With rSCAN, we obtain for caesium lead bromide (CsPbBr3) (R-3c) a calculated band gap of 2.3 eV.
Calculations on ZnTe (F-43m) (-1% biaxial strain in the (001) plane) with DD-RSH-CAM yield a calculated band gap of 2.6 eV. As measured, unstrained ZnTe (F-43m) has a band gap of 2.26 eV (298 K).
Calculations on AuPd2Sn (P3m1) (in the AuAg2Sn lattice) with DFT-HSE06 yield a calculated band gap of 0.0 eV.
Calculations on Ta7Ir (I4/mmm) with r2SCAN+rVV10 yield a calculated band gap of 0.0 eV.